Calculated properties

| Compound | Space group | Functional | Remark | Formation energy [eV atom⁻¹] |
|---|---|---|---|---|
| trigonal Ta2WSiC4 | P3m1, No. 156 | MS-B86bl | doubtful: it includes the strain energy of another functional's geometry | 0.24 |
| orthorhombic Ru2CuAl6 | Immm, No. 71 | MACE-MPA-0 (machine-learned potential) | - | -0.32 |
| Pd12AuPb3 | P4/mmm | vdW-DF-cx | doubtful: it includes the strain energy of another functional's geometry | -0.18 |
| tetragonal MnNi5Ga4 | P4/mmm, No. 123 | PBEsol | - | -0.33 |
| tetragonal Sc4MoIr3 | I4/mmm, No. 139 | HSE06 | doubtful | -0.80 |
| orthorhombic ordered Ir2Si0.5Ge0.5 | Pmn21, No. 31 | LDA | doubtful: it includes the strain energy of another functional's geometry | -0.29 |
| Hf2TaNiSi4 | Pmm2 | PET-OMat-S (machine-learned potential) | - | -0.36 |
| orthorhombic AgAlSe2 | Amm2, No. 38 | SOGGA | doubtful: it includes the strain energy of another functional's geometry | -0.37 |
| orthorhombic AlB3N3P | Amm2, No. 38 | HSE06 | doubtful: it includes the strain energy of another functional's geometry | -0.37 |
| trigonal SrRh2Se6 | P-31m, No. 162 | r2SCAN | - | -0.63 |
| 1T-PdSe2 | - | rVV10 | - | -0.27 |
| hexagonal TiFeGe | P63/mmc, No. 194 | r2SCAN | - | -0.27 |